Computed values

Mg(CN)2 (P-43m, cubic)
functional: HSE06
theoretical electronic band gap: 8.05 eV

Sc2AlSi2 (Immm, orthorhombic), wavelength: 633, thickness: 10
functional: PBEsol
smallest eigenvalue of the plasma frequency tensor: 3.01 eV
R at 633 nm: 54 %
localized surface plasmon resonance quality factor −ε1/ε2 at 633 nm: 0.00
CIELAB lightness: 77
colour coordinate a*: 2
b* (yellowness/blueness): 2

LiUO2(BO3) (P-1, triclinic)
functional: r²SCAN, of the electrons alone, at long wavelengths
optical birefringence: 0.246
refractive index (RI): 1.873

SrAl6Si4 (R-3c, rhombohedral)
functional: r2SCAN
net magnetic moment μ: 0.00 Bohr magnetons per atom

YCCl (P21/c, monoclinic)
functional: r²SCAN+rVV10, from the optical spectrum
plasma frequency ωp of the free electrons: 2.51 eV

RbCl3 (Pa-3)
functional: r²SCAN+rVV10
heat of formation: -1.28 eV/atom

Y2CH2 (P-3m1)
functional: r2SCAN
heat of formation: -0.68 eV/atom

LiAuF6 (R-3, rhombohedral)
functional: HSE06
theoretical minimum direct band gap: 4.29 eV

CaIn7Sn (Cm, monoclinic)
functional: r2SCAN
flat-surface solar absorptance: 17 %
localized surface plasmon resonance quality factor −ε1/ε2 at 633 nm: 1.42
R at 633 nm: 82 %
daylight transmittance at a film thickness of 10 nm: 17 %
ΔR between polarizations at 633 nm: 7 points
mean imaginary relative permittivity ε″ due to interband transitions in the 800–2500 nm range: 90.8

BaZnO2 (P3121, trigonal)
functional: HSE06
theoretical minimum direct band gap: 3.96 eV

NiAs-type TiTe, spin-unpolarized
functional: r²SCAN+rVV10
mass density: 6.92 g/cm^3
cohesive energy: 4.42 eV/atom
total density of states (TDOS) at EF: 0.765 per eV per atom

Ba2AlNbO6 (Fm-3m, cubic)
functional: r2SCAN
heat of formation: -3.23 eV/atom